DFT results

* rutile tin dioxide, vacant Sn site, charge -2, spin 1, about Ci symmetry, nucleus: Sn with 6 O at 2.02 to 2.08 Å, 2.07 Å from the atom with the most spin, mean of 2 alike: DD-PBE0 on HSE06 geometries (remark: this charge is never the stable one; the isotropic part lacks core polarization) isotropic ¹¹⁹Sn hyperfine coupling a 117 MHz, axial ¹¹⁹Sn hyperfine coupling b (A∥ = a + 2b) 2.67 MHz